Calculated properties

Li2CoMn3O8 [R-3m] was studied in GGA-PBE, where its cell parameter a equals 5.737 angstrom, its lattice parameter c equals 14.14 angstrom, its crystallographic density Dx equals 4.519 g/cm3, its average nearest-neighbor distance equals 1.930 angstrom, its minimum first-shell coordination distance d_min of O equals 1.924 angstrom and its distance from O to its farthest first-shell neighbor equals 1.950 angstrom.

Pb2FeCoO6 [Fm-3m] (at 4 GPa) was studied in DFT-LDA, where its cell parameter a equals 7.459 angstrom, its crystallographic density Dx equals 10.01 g/cm3, its average nearest-neighbor distance equals 2.019 angstrom, its minimum first-shell coordination distance d_min of O equals 1.864 angstrom, its distance from O to its farthest first-shell neighbor equals 1.866 angstrom and its volume strain εV equals -1.986 %.

Within GGA-PBE, ordered CdS0.125Se0.125Te0.75 [Pmm2] (+0.5% biaxial strain in the (100) plane) is found to have a cell parameter a of 4.550 angstrom, a b-axis length of 18.40 angstrom, a lattice parameter c of 6.468 angstrom, a crystallographic density Dx of 5.447 g/cm3, an average nearest-neighbor distance of 2.749 angstrom and a minimum first-shell coordination distance d_min of Se of 2.705 angstrom.

Within PBE+D3(BJ), Mo3ReS8 [Pm] (-0.8% biaxial strain in the (001) plane) is found to have a cell parameter a of 5.419 angstrom, a b-axis length of 3.113 angstrom, a lattice parameter c of 12.18 angstrom, a crystallographic density Dx of 5.969 g/cm3, an average nearest-neighbor distance of 2.388 angstrom and a minimum first-shell coordination distance d_min of Mo of 2.391 angstrom.

Tl3AsS3 [R3m] (at 1 GPa) was studied in GGA-PBEsol, where its cell parameter a equals 9.338 angstrom, its lattice parameter c equals 6.882 angstrom, its crystallographic density Dx equals 7.517 g/cm3, its average nearest-neighbor distance equals 2.579 angstrom, its minimum first-shell coordination distance d_min of Tl equals 2.994 angstrom and its distance from Tl to its farthest first-shell neighbor equals 2.998 angstrom. When Tl3AsS3 (ellisite, R3m) at ambient pressure is measured, a = 9.57, c = 6.99 Å (synthetic) and the density is 7.1 g/cm³ (synthetic).

Lu3FeB7 [Cmcm] was studied in GGA-PBE, where its cell parameter a equals 3.349 angstrom, its b-axis length equals 15.34 angstrom and its lattice parameter c equals 9.136 angstrom.

Within GGA-PBE, Zn2As2O7 (zinc pyroarsenate) [C2/m] (+1% biaxial strain in the (100) plane) is found to have a cell parameter a of 6.706 angstrom, a b-axis length of 8.698 angstrom, a lattice parameter c of 4.924 angstrom, a crystallographic density Dx of 4.697 g/cm3, an average nearest-neighbor distance of 1.780 angstrom and a minimum first-shell coordination distance d_min of O of 1.713 angstrom.

Within GGA-PBEsol, rhombohedral perovskite lanthanum aluminium oxide (+1.5% uniaxial strain along [11-20]) is found to have a cell parameter a of 5.346 angstrom, a lattice parameter c of 13.04 angstrom, a crystallographic density Dx of 6.532 g/cm3, an average nearest-neighbor distance of 2.015 angstrom, a minimum first-shell coordination distance d_min of Al of 1.894 angstrom and a distance from Al to its farthest first-shell neighbor of 1.912 angstrom. Measurements on unstrained LaAlO3 (perovskite, R-3c) find a density of 6.532 g/cm³ (from unit-cell volume). Measurements on unstrained LaAlO3 (pseudocubic, R-3c) find a = 3.788 Å (single crystal, pseudocubic cell).

Co2Pt2PdNi [C2/m] (-1% biaxial strain in the (001) plane) was studied in GGA-PBE, where its cell parameter a equals 8.201 angstrom, its b-axis length equals 3.776 angstrom, its lattice parameter c equals 5.336 angstrom, its crystallographic density Dx equals 14.08 g/cm3, its average nearest-neighbor distance equals 2.616 angstrom and its minimum first-shell coordination distance d_min of Pt equals 2.619 angstrom.

ordered InGa0.5Al0.5O3 [P-6m2] (at 3 GPa) was studied in GGA-PBE, where its cell parameter a equals 3.311 angstrom, its lattice parameter c equals 12.05 angstrom, its crystallographic density Dx equals 6.128 g/cm3, its average nearest-neighbor distance equals 1.973 angstrom, its minimum first-shell coordination distance d_min of O equals 1.877 angstrom and its distance from O to its farthest first-shell neighbor equals 2.196 angstrom.

Within GGA-PBE, ordered Sc0.5In0.25Ga0.25N [Pmm2] (+1% biaxial strain in the (001) plane) is found to have a cell parameter a of 3.240 angstrom, a b-axis length of 4.600 angstrom, a lattice parameter c of 6.287 angstrom, a crystallographic density Dx of 5.857 g/cm3, an average nearest-neighbor distance of 2.219 angstrom and a minimum first-shell coordination distance d_min of Ga of 2.190 angstrom.

Within GGA-PBEsol, NiCoO2 [R-3m] (+1.5% biaxial strain in the (0001) plane) is found to have a cell parameter a of 2.822 angstrom, a lattice parameter c of 16.55 angstrom, a crystallographic density Dx of 6.530 g/cm3, an average nearest-neighbor distance of 1.820 angstrom, a minimum first-shell coordination distance d_min of Co of 1.892 angstrom and a distance from Co to its farthest first-shell neighbor of 1.892 angstrom.

ordered Sc0.8In0.2N [R-3m] was studied in r²SCAN, where its cell parameter a equals 3.219 angstrom, its lattice parameter c equals 39.15 angstrom, its crystallographic density Dx equals 5.170 g/cm3 and its average nearest-neighbor distance equals 2.261 angstrom.

ScSbSe3 [R3m] (at 8 GPa) was studied in r²SCAN, where its cell parameter a equals 3.773 angstrom, its lattice parameter c equals 27.05 angstrom, its crystallographic density Dx equals 6.029 g/cm3, its average nearest-neighbor distance equals 2.631 angstrom and its mean distance between the scandium site and the 6 closest atoms equals 2.774 angstrom.

ordered Ge0.5Si0.5O2 [Cc] (-1% biaxial strain in the (100) plane) was studied in r²SCAN, where its cell parameter a equals 9.118 angstrom, its b-axis length equals 4.786 angstrom, its lattice parameter c equals 8.688 angstrom, its crystallographic density Dx equals 3.175 g/cm3, its average nearest-neighbor distance equals 1.631 angstrom and its minimum first-shell coordination distance d_min of O equals 1.598 angstrom.

Ti2HgC2 [P4mm] (-1.5% uniaxial strain along [110]) was studied in GGA-PBE, where its cell parameter a equals 3.984 angstrom, its lattice parameter c equals 5.372 angstrom, its crystallographic density Dx equals 6.240 g/cm3, its average nearest-neighbor distance equals 2.102 angstrom, its minimum first-shell coordination distance d_min of Hg equals 2.223 angstrom and its distance from Hg to its farthest first-shell neighbor equals 2.223 angstrom.

Within r²SCAN, ordered In0.75Al0.25P0.75As0.25 [P3m1] is found to have a cell parameter a of 4.121 angstrom, a lattice parameter c of 13.59 angstrom, a crystallographic density Dx of 4.479 g/cm3, an average nearest-neighbor distance of 2.497 angstrom, a minimum first-shell coordination distance d_min of In of 2.541 angstrom and a distance from In to its farthest first-shell neighbor of 2.631 angstrom.

Within GGA-PBEsol, SnSiSe4 [C2] (-3% biaxial strain in the (010) plane) is found to have a cell parameter a of 5.607 angstrom, a b-axis length of 12.02 angstrom, a lattice parameter c of 10.51 angstrom, a crystallographic density Dx of 4.359 g/cm3, an average nearest-neighbor distance of 2.351 angstrom and a minimum first-shell coordination distance d_min of Si of 2.265 angstrom.

WTa3Se4Te4 [P3m1] was studied in rVV10, where its cell parameter a equals 3.572 angstrom, its lattice parameter c equals 27.34 angstrom, its crystallographic density Dx equals 8.537 g/cm3, its average nearest-neighbor distance equals 2.706 angstrom, its minimum first-shell coordination distance d_min of Ta equals 2.626 angstrom and its distance from Ta to its farthest first-shell neighbor equals 2.829 angstrom.

Within GGA-PBE, Cd2ZnTe3 [P3m1] (-2.4% biaxial strain in the (0001) plane) is found to have a cell parameter a of 4.463 angstrom, a lattice parameter c of 11.45 angstrom, a crystallographic density Dx of 5.660 g/cm3, an average nearest-neighbor distance of 2.748 angstrom, a minimum first-shell coordination distance d_min of Cd of 2.809 angstrom and a distance from Cd to its farthest first-shell neighbor of 2.849 angstrom.

Within GGA-PBE, Er2Fe2CoSn5 [Ibam] is found to have a cell parameter a of 10.16 angstrom, a b-axis length of 13.06 angstrom and a lattice parameter c of 6.133 angstrom.

Within GGA-PBEsol, W2MoO9 [P-3m1] (+0.75% biaxial strain in the (0001) plane) is found to have a cell parameter a of 5.409 angstrom, a lattice parameter c of 6.514 angstrom, a crystallographic density Dx of 6.112 g/cm3, an average nearest-neighbor distance of 1.900 angstrom, a minimum first-shell coordination distance d_min of Mo of 1.897 angstrom and a distance from Mo to its farthest first-shell neighbor of 1.897 angstrom.

MnRh6Co [P-6m2] (-3.6% uniaxial strain along [1-100]) was studied in GGA-PBE, where its cell parameter a equals 5.276 angstrom, its lattice parameter c equals 4.338 angstrom, its crystallographic density Dx equals 11.34 g/cm3, its average nearest-neighbor distance equals 2.621 angstrom, its minimum first-shell coordination distance d_min of Mn equals 2.637 angstrom and its distance from Mn to its farthest first-shell neighbor equals 2.738 angstrom.

Within GGA-PBEsol, Al5InN6 [P31m] is found to have a cell parameter a of 5.505 angstrom, a lattice parameter c of 5.110 angstrom, a crystallographic density Dx of 4.133 g/cm3 and an average nearest-neighbor distance of 1.908 angstrom.

K2Co3SnF12 [R-3m] was studied in PBE+U, where its cell parameter a equals 7.372 angstrom and its lattice parameter c equals 19.50 angstrom.

Within rev-vdW-DF2, C (carbon) [R-3m] (+1% biaxial strain in the (0001) plane) is found to have a cell parameter a of 2.493 angstrom, a crystallographic density Dx of 2.185 g/cm3, an average nearest-neighbor distance of 1.439 angstrom, a minimum first-shell coordination distance d_min of C of 1.439 angstrom, a distance from C to its farthest first-shell neighbor of 1.439 angstrom and an out-of-plane strain ε⊥ for the (0001) orientation of 0.323 %. As measured, unstrained C (hexagonal, P63/mmc) has a density of 2.26 g/cm³ (293 K).

Fe3Pt4Ni5 [Amm2] (+1.5% biaxial strain in the (010) plane) was studied in GGA-PBEsol, where its cell parameter a equals 3.722 angstrom, its b-axis length equals 15.40 angstrom, its lattice parameter c equals 5.277 angstrom, its crystallographic density Dx equals 13.63 g/cm3, its average nearest-neighbor distance equals 2.531 angstrom and its minimum first-shell coordination distance d_min of Ni equals 2.470 angstrom.

Within GGA-PBEsol, CuPt-ordered Ga2AsSb [R3m] (-1.5% uniaxial strain along [0001]) is found to have a cell parameter a of 4.181 angstrom, a lattice parameter c of 20.13 angstrom, a crystallographic density Dx of 5.495 g/cm3, an average nearest-neighbor distance of 2.493 angstrom, a minimum first-shell coordination distance d_min of As of 2.434 angstrom and a distance from As to its farthest first-shell neighbor of 2.520 angstrom.

Within GGA-PBEsol, Ru3NiSi4 [Pm] (-1.2% biaxial strain in the (100) plane) is found to have a cell parameter a of 5.687 angstrom, a b-axis length of 2.917 angstrom, a lattice parameter c of 6.162 angstrom, a crystallographic density Dx of 7.703 g/cm3, an average nearest-neighbor distance of 2.377 angstrom and a minimum first-shell coordination distance d_min of Ru of 2.375 angstrom.

ordered SnS0.5Se1.5 [P2/m] (+2.4% biaxial strain in the (001) plane) was studied in PBE+D3(BJ), where its cell parameter a equals 6.729 angstrom, its b-axis length equals 3.891 angstrom, its lattice parameter c equals 11.59 angstrom, its crystallographic density Dx equals 5.542 g/cm3, its average nearest-neighbor distance equals 2.709 angstrom and its minimum first-shell coordination distance d_min of Se equals 2.738 angstrom.

Within GGA-PBEsol, CoNi2Si6 [Immm] (+0.75% biaxial strain in the (001) plane) is found to have a cell parameter a of 3.808 angstrom, a b-axis length of 5.390 angstrom, a lattice parameter c of 11.26 angstrom, a crystallographic density Dx of 4.957 g/cm3, an average nearest-neighbor distance of 2.307 angstrom and a minimum first-shell coordination distance d_min of Si of 2.297 angstrom.

Within GGA-PBEsol, PbCdSeTe [Amm2] (at 2 GPa) is found to have a cell parameter a of 5.815 angstrom, a b-axis length of 6.066 angstrom, a lattice parameter c of 6.222 angstrom, a crystallographic density Dx of 7.963 g/cm3, an average nearest-neighbor distance of 2.823 angstrom and a minimum first-shell coordination distance d_min of Pb of 2.911 angstrom.